First-principles data

When interstitial H at the Σ3 (111)[1-10] symmetric tilt grain boundary in CsCl-type NiAl (1.76 solute atoms per nm²) is calculated with DFT-PBEsol (remark: not checked against measurements), the lowest segregation energy relative to the same kind of site in bulk NiAl (negative if bound) is -0.61 eV.
When interstitial W in HfZrO4 (Cmmm) is calculated with G0W0@r2SCAN + r2SCAN relaxation energies (remark: a lower state may be missing; spin-orbit coupling matters here, and is left out; less sure for a partly filled d or f shell; the host's gap may be too narrow; not converged with the cell's size; not checked against measurements), the (1+/0) CTL above the VBM is 4.07 eV and the (0/2-) CTL above the VBM is 4.87 eV.
When adsorbed HBr on alpha-quartz SiO₂(0001), 9.7 geminal SiOH/nm² (coverage 0.70 × 10¹⁴ cm⁻², molecular state) is calculated with r2SCAN+rVV10, the d_min(H···O) for Br-H···O hydrogen bonds donated by the adsorbate is 2.07 Å and the largest Br-H bond length change upon adsorption is 0.012 Å.
We ran LAK on r2SCAN geometries on a Ga atom (neighbours O at 1.87, 1.89, 1.89, 1.91 and 2.16 Å; nearest metal Ga at 2.80 Å; 4.59 Å from the defect) at an O vacancy (charge +1; the missing O was bonded to 3 Ga; nearest metals Ga at 1.7 Å, Ga at 2.3 Å, Ga at 3.1 Å, Ga at 3.3 Å and Ga at 3.6 Å) in Ga₂O₃ (amorphous) (remark: not checked against measurements; a learned potential made the glass; the isotropic part lacks core polarization; this form is never the stable one in HSE06) and found that its isotropic component of the ⁶⁹Ga hyperfine coupling tensor is 42.9 MHz, its gallium-69 principal hyperfine value of least magnitude is 40.9 MHz, its principal value of A(⁶⁹Ga) with the second-largest magnitude is 41.2 MHz and its ⁶⁹Ga hyperfine tensor eigenvalue of greatest magnitude is 46.5 MHz.